half-Heusler ZrCoAs; PET-OMat-S (machine-learned potential) (remark: without LO-TO splitting); top optical phonon 245 cm⁻¹
SrGa2Se2Te2 (Cccm); DFT (r2SCAN) (remark: without LO-TO splitting); top optical phonon 266 cm⁻¹
β-YDS (C2/m), +1.5% (100) biaxial strain, out-of-plane dimension fixed; DFT (r2SCAN) (remark: without LO-TO splitting); top optical phonon 1071 cm⁻¹
Sc2ZrN3 (Immm), uniaxial strain ∥ [010]: -0.5%; DFT (PBEsol) (remark: without LO-TO splitting); top optical phonon 554 cm⁻¹
Ru5Ni (P-6m2); PET-OMat-S (machine-learned potential) (remark: without LO-TO splitting); top optical phonon 262 cm⁻¹
ScSbS2 (P1); DFT (r2SCAN) (remark: without LO-TO splitting); top optical phonon 346 cm⁻¹
Ta2W2Mo (C2/m); hybrid DFT (HSE06) (remark: without LO-TO splitting); top optical phonon 231 cm⁻¹
LaInSe2 (R3m); DFT (r2SCAN) (remark: without LO-TO splitting); top optical phonon 153 cm⁻¹
Co4Rh (I4/m), +1% (001) biaxial strain; SevenNet-l3i5 (machine-learned potential) (remark: without LO-TO splitting); top optical phonon 260 cm⁻¹
C54 titanium digermanide, +2% (100) biaxial strain, out-of-plane dimension fixed; DFT (PBEsol) (remark: without LO-TO splitting); top optical phonon 284 cm⁻¹
BaRu2C2 (I4/mmm), constrained to the BaFe2C2 lattice; DFT (PBEsol) (remark: without LO-TO splitting); top optical phonon 570 cm⁻¹
Eu3InO (Pm-3m); DFT (r2SCAN) (remark: without LO-TO splitting); top optical phonon 231 cm⁻¹
ScRhPt2 (P4/mmm); DFT (PBEsol) (remark: without LO-TO splitting); top optical phonon 246 cm⁻¹
ScTaO4 (scandium orthotantalate) (C2/c), -1.2% (001) biaxial strain; DFT (r2SCAN) (remark: without LO-TO splitting); top optical phonon 834 cm⁻¹
HfNbGaC (P-3m1); SevenNet-l3i5 (machine-learned potential) (remark: without LO-TO splitting); top optical phonon 527 cm⁻¹
SrW2Si2C (P4/mmm); DFT (PBEsol) (remark: without LO-TO splitting); top optical phonon 644 cm⁻¹